Calculated properties

A neutral S interstitial in VSnS3Te in P3m1 (24-atom cell) was studied in r2SCAN meta-GGA, where its density of electronic states g(E) within roughly 0.4 eV on either side of the Fermi level equals 0.304 states/eV per atom, its spin polarization ratio near the Fermi energy equals 48.06 %, its net magnetic moment of the simulation cell (spin only) equals 7.604 μB and its maximum site-projected spin moment equals 1.921 μB.
A neutral missing S atom (v_S) (site 6 of 8) in ZrNb2MoS8 in P3m1 (36-atom host supercell, chemical potentials taken from the elemental phases) was studied in r2SCAN meta-GGA (remark: doubtful: it includes the strain energy of another functional's geometry), where its formation energy E_f equals 3.02 eV.
CaNi2In2 in I4/mmm was studied in HSE06 hybrid DFT (remark: doubtful: it includes the strain energy of another functional's geometry), where its formation enthalpy equals -0.20 eV/atom.
Within GGA-PBEsol, a (010)-oriented film of Ru2Si (thickness ≈ 8 Å, W substituted for the outermost Ru) is found to have an avg. NN distance rNN of 2.476 Å, a vertical distance between the top and bottom atoms of 6.663 Å and a distance from a substituted site to the nearest host atom in the film of 2.534 Å.
Within HSE06 hybrid DFT, Hf-site Mo (Mo_Hf) (next to 3 C and 3 N) in Hf2ZrC2N in P3m1 (sublattice concentration 1/8) is found to have an energy of substitution of 3.28 eV.
Within HSE06 hybrid DFT, TlSnBr3 in Cmcm is found to have a theoretical largest energy gap near the Fermi level of 2.365 eV and a theoretical energy gap between occupied and unoccupied states of 2.365 eV.
Cs6Ag3AuI2 in C2 was studied in WC (remark: doubtful: it includes the strain energy of another functional's geometry), where its formation enthalpy equals -0.46 eV/atom.
Within HSE06 hybrid DFT, V3CoNi2(110) in P4/mmm (t_film = 7.1 Å) is found to have a density of electronic states g(E) within roughly 0.2 eV on either side of the Fermi level of 0.694 states/eV per atom.